1. H-covered 3C-SiC(001)-2×1, reaction SiH2(g) + H* → SiH3* (insertion in a surface bond) at a surface Si atom, 1.52 nm² cell: r2SCAN+rVV10 Si–Si distance for the bond formed in the reaction, in the product 2.35 Å, r(Si-H), bond formed, in the product geometry 1.49 Å